Computed values

rhombohedral MoZn3O6 (R3, no. 146), ε_biax = +2% in the (0001) plane by DFT-r2SCAN => a 5.287 angstrom, density 5.612 g/cm³, mean nearest-neighbour distance 1.876 angstrom, min. Mo–1NN distance 1.783 angstrom, maximum first-shell Mo–neighbour separation r_max 1.783 angstrom
rhombohedral ZnMg6O7 (R-3m, no. 166) by DFT-PBEsol => Debye temperature from elastic wave velocities 822.2 K
monoclinic CaLi2I4 (C2/m, no. 12) by MS2 (remark: doubtful: it includes the strain energy of another functional's geometry) => formation energy per atom -1.57 eV/atom
monoclinic Hg4STe3 (Cm, no. 8) by DFT-r2SCAN (remark: doubtful: two programs disagree under PBEsol) => volume 32.9 Å^3/atom
NaLiCuPS4 (I-4), +1.6% biaxial strain in the (001) plane by DFT-r2SCAN => lowest optical phonon frequency at Γ (imaginary shown as negative) 75.76 cm-1, ε_∞ (isotropic average) 5.092, isotropically averaged refractive index n(λ → ∞) 2.256, double refraction (n_e − n_o) -0.022
Y4FeRuNi2 (I4/mmm) by DFT-PBEsol (remark: without LO-TO splitting) => highest-frequency Γ mode without LO–TO splitting 217 cm-1
ZnTiO3 (Cmc21), -1.5% uniaxial strain along [010] by DFT-HSE06 => computed smallest valence-to-conduction band gap at the same k-point 4.160 eV; vs experiment: unstrained ZnTiO3 (R-3): band gap 3.1 eV
BaRaSe2 (Pmmm), 3 + 3 superlattice by DFT-PBEsol => Debye temperature from elastic wave velocities 190.0 K
cubic AgAuNi2 (Fm-3m, no. 225) by DFT-r2SCAN => density of states within about 0.2 eV of the Fermi energy 1.090 states/eV per atom, average electron speed at the Fermi level 2.509 10⁵ m/s, spin polarization ratio near the Fermi energy -69.03 %, largest local spin magnetic moment μ_spin 0.421 μB
Sc3Rh2Ag (P4/mmm) by MACE-MPA-0 (machine-learned potential) => G_VRH 38.73 GPa, Hill Young's modulus E_H 102.7 GPa, C11 148.2 GPa, C12 77.00 GPa, C13 76.57 GPa, C33 132.6 GPa
hexagonal TaLuAs2 (P6_3/mmc, no. 194) by DFT-HSE06 => density of states within about 0.2 eV of the Fermi energy 0.053 states/eV per atom, G_VRH 74.48 GPa, Hill Young's modulus E_H 186.8 GPa, C11 208.5 GPa, C12 85.13 GPa, C13 85.04 GPa
monoclinic Au3AgLi4O4 (C2/m, no. 12) by DFT-PBEsol (remark: doubtful) => ε_∞ (isotropic average) 8.742, isotropically averaged refractive index n(λ → ∞) 2.957
rhombohedral Ga3RuAl2 (R-3m, no. 166) by PET-OMat-S (machine-learned potential) => volume 16.2 Å^3/atom
monoclinic Al2In2N3Sb (C2, no. 5) by DFT-PBEsol => lowest optical phonon frequency at Γ (imaginary shown as negative) 85.50 cm-1
trigonal Ga2ZnSiO6 (P-3m1, no. 164), keeping the ZnGa2GeO6 lattice by HSE06+D3(BJ) => computed energy gap 2.00 eV
tetragonal AgRhMg4 (P4/mmm, no. 123) by HISS+SOC (remark: without LO-TO splitting) => highest-frequency Γ mode without LO–TO splitting 344 cm-1
Mo2S3Se (Pm) by vdW-DF-C09 => formation energy per atom -1.06 eV/atom
tetragonal NiAuMg2 (P4/mmm, no. 123) by DFT-PBEsol => directionally averaged resistivity–mean free path product 8.282 10⁻¹⁶ Ω m², resistivity–mean free path product in the basal plane 8.093 10⁻¹⁶ Ω m², ρλ along the c-axis 8.687 10⁻¹⁶ Ω m², Poisson's ratio from the Hill-averaged bulk and shear moduli 0.362, longitudinal sound velocity v_l (polycrystalline) 4.038 km s⁻¹, transverse sound velocity v_t of the polycrystalline aggregate 1.878 km s⁻¹
trigonal Zn4Cd4S5Se3 (P3m1, no. 156) by SCAN+rVV10 => directionally averaged hole effective mass (harmonic mean) 0.405 m_e
tetragonal Zn2MgS3 (I-4m2, no. 119), 1 GPa by DFT-PBEsol (remark: without LO-TO splitting) => highest-frequency Γ mode without LO–TO splitting 393 cm-1
tetragonal Pd3ScMg2 (P4/mmm, no. 123), uniaxial ε_[110] = +3%, ε_⊥ = 0 by PET-OMAD-S (machine-learned potential) (remark: without LO-TO splitting) => highest-frequency Γ mode without LO–TO splitting 290 cm-1
tetragonal Hg2GeTe4 (I-4, no. 82) by DFT-PBEsol => formation energy per atom -0.10 eV/atom
monoclinic Lu2Ac2Te5S (Cm, no. 8), ε_biax = -0.8% in the (010) plane by DFT-r2SCAN => volume 32.6 Å^3/atom
BaMgPH (P63mc), -3% biaxial strain in the (0001) plane by DFT-r2SCAN => low-frequency dielectric constant 11.9